First-principles data

A neutral Si vacancy (site 2 of 7) in GeSi5 (C222) (48-atom cell, Si-rich) was studied in DFT (r2SCAN) (remark: doubtful), where its defect formation energy equals 3.8 eV.

When Na (bcc, Im-3m) is measured, the vacancy formation energy is 0.4 eV. Vac_Na^0 in body-centered cubic Na (32-atom cell, from the pure elements) was studied in MACE-MPA-0 (machine-learned potential), where its defect formation energy equals 0.3 eV.

Vac_Nb^0 in Co4NbTi (C2/m, No. 12) (36-atom cell, from the pure elements) was studied in DFT (PBEsol), where its defect formation energy equals 2.6 eV.

Cu_Hf^0 in ZnCuHf (P-6m2, No. 187) (36-atom cell, from the pure elements) was studied in r2SCAN+SOC (remark: doubtful: it includes the strain energy of another functional's geometry), where its defect formation energy equals 1.3 eV.

Vac_Rh^0 (next to 3 Ga and 5 Sc) in GaRh3Sc2 (P-3m1, No. 164) (36-atom cell, from the pure elements) was studied in DFT (r2SCAN), where its defect formation energy equals 1.9 eV.

Vac_Mg^0 in WMg2SrN4 (Pmn21, No. 31) (32-atom cell, from the pure elements) was studied in PET-OMat-S (machine-learned potential), where its defect formation energy equals 5.4 eV.

Within DFT (PBEsol), N_i^0 in Mn4WNb (F-43m, No. 216) (24-atom cell, from the pure elements) is found to have a defect formation energy of -0.1 eV.

A neutral Ta vacancy (site 2 of 7) in Ta13W3 (Amm2) (32-atom cell, Ta-rich) was studied in DFT (PBEsol), where its defect formation energy equals 3.2 eV.

Cl_N^0 in NiRbC2N2Cl (I4/mmm, No. 139) (28-atom cell, from the pure elements) was studied in r2SCAN+rVV10, where its defect formation energy equals 5.5 eV.

S_i^0 in Cd5PbS6 (Pm, No. 6) (24-atom cell, from the pure elements) was studied in PET-OMat-S (machine-learned potential), where its defect formation energy equals 2.1 eV.

Within DFT (PBEsol), a neutral H interstitial in Nb2Pt9Au (P4/mmm) (24-atom cell, from the pure elements) is found to have a defect formation energy of 0.4 eV.

Vac_Si^0 in InCr6Si (Pm-3, No. 200) (32-atom cell, from the pure elements) was studied in DFT (r2SCAN), where its defect formation energy equals 4.0 eV.